First-principles data

* Pca2_1 Hf0.5Zr0.5O2 (011) slab in vacuum (8 cation layers), polar axis c, Hf and Zr in alternating planes, -3% biaxial strain, 1 × (OH⁻ on the positive face and H⁺ on the negative face) per 35 Å² cell: PBEsol on r2SCAN+rVV10 geometries (remark: not checked against measurements; it may have no barrier to the lower form; sensitive to the arrangement of H; only metastable) vacuum-level shift on going from the negatively to the positively polarised face 0.92 eV
* freestanding ZnO thin film with (0001) orientation and 6 cation layers derived from the wurtzite structure (P63mc), (2×2) surface cell, OH⁻ on the positive face and H⁺ on the negative face, 4 of each added per 36 Å²: PBEsol on r2SCAN+rVV10 geometries (remark: not checked against measurements; unsure, as the film's gap is nearly or fully closed in r2SCAN+rVV10; without spin, though a triplet is lower in r2SCAN+rVV10; some molecules are loosely bound and turn easily; sensitive to the arrangement of H) vacuum-level shift on going from the negatively to the positively polarised face -0.17 eV
* freestanding GaN thin film with (0001) orientation and 7 cation layers derived from the wurtzite structure (P63mc), (2×2) surface cell, OH⁻ on the positive face and H⁺ on the negative face, 3 of each added per 35 Å²: PBEsol on r2SCAN+rVV10 geometries (remark: not checked against measurements; sensitive to the arrangement of H) vacuum-level shift on going from the negatively to the positively polarised face 0.94 eV
* a free-standing (111) film of 5 cation layers cut from polar orthorhombic (Pca21) ZrO2, polar axis c, with 1 HF taken up on each face per 46 Å² cell: r2SCAN on r2SCAN+rVV10 geometries (remark: not checked against measurements; it may have no barrier to the lower form; sensitive to the arrangement of H; only metastable) vacuum-level shift on going from the negatively to the positively polarised face -1.29 eV